r2SCAN gives YScAg4 in Cmmm a NN Ag–Ag separation of 2.92 Å, a nearest-neighbour Sc–Ag distance of 2.97 Å and a nearest-neighbour Y–Ag distance of 2.98 Å.
r2SCAN predicts that Co1 Pd12 Zn3 in P4/mmm has a nearest-neighbour Co–Pd distance of 2.72 Å, a NN Pd–Pd separation of 2.72 Å and a nearest-neighbour Pd–Zn distance of 2.72 Å.
r2SCAN+rVV10 gives F1 Se1 in P1 a nearest-neighbour Se–F distance of 1.70 Å and a NN Se–Se separation of 2.33 Å.
r2SCAN gives Al1 La12 Ni5 in Immm a NN Ni–Ni separation of 2.69 Å, a nearest-neighbour La–Ni distance of 2.77 Å and a nearest-neighbour La–Al distance of 3.51 Å.
r2SCAN predicts that Mn1 N1 in C2/m has a nearest-neighbour Mn–N distance of 1.95 Å.
r2SCAN gives CrPd9Sb2 in P4/mmm a nearest-neighbour Cr–Pd distance of 2.78 Å, a NN Pd–Pd separation of 2.78 Å and a nearest-neighbour Pd–Sb distance of 2.78 Å.
r2SCAN predicts that Ge2 Ni2 Tb1 in I4/mmm has a nearest-neighbour Ni–Ge distance of 2.34 Å and a nearest-neighbour Tb–Ge distance of 3.13 Å.
r2SCAN+rVV10 gives Ag1 B1 F4 I1 in C2/m a nearest-neighbour B–F distance of 1.37 Å, a nearest-neighbour Ag–F distance of 2.37 Å and a nearest-neighbour Ag–I distance of 2.82 Å.
r2SCAN gives B1 Rh6 Si1 Y2 in Fm-3m a nearest-neighbour Rh–B distance of 2.05 Å, a nearest-neighbour Rh–Si distance of 2.25 Å and a nearest-neighbour Y–Rh distance of 3.04 Å.
r2SCAN predicts that Ba1 Cu1 O2 in P3121 has a nearest-neighbour Cu–O distance of 1.86 Å and a nearest-neighbour Ba–O distance of 2.67 Å.
r2SCAN gives Au4 Mg1 Y3 in R-3m a nearest-neighbour Y–Au distance of 2.98 Å and a nearest-neighbour Mg–Au distance of 3.07 Å.
r2SCAN predicts that LaMg3Co in P21/m has a nearest-neighbour La–Co distance of 2.28 Å and a nearest-neighbour Mg–Co distance of 2.70 Å.